Calculated properties

DFT-PBEsol gives zinc at the tungsten position (Zn_W) in W-Al compound WAl5 [P6_322] (1 of 8 replaced) (remark: doubtful) an energy of substitution of 2.1 eV.

DFT-PBEsol predicts that W substituting for V in AlB2-type VB2 [P6/mmm] (1 in 8) has an energy of substitution of 1.8 eV.